| compound | case | theory | remark | quadrupole coupling C_Q of ¹⁷O [MHz] | field-gradient asymmetry η |
|---|---|---|---|---|---|
| a-InGaZnO4 (cooling rate 3 K/ps) | O atom (bonded to 2 In and 1 Zn; to 2 In and 2 Zn without the defect; 2.47 Å from the defect) at an O vacancy (charge +2; the missing O was bonded to 3 In; nearest metals In at 1.9 Å, In at 2.3 Å, In at 2.3 Å, Ga at 3.0 Å and Ga at 3.5 Å) | DFT-r2SCAN | such values missed their lab check; a learned potential made the glass | 5.84 | 0.07 |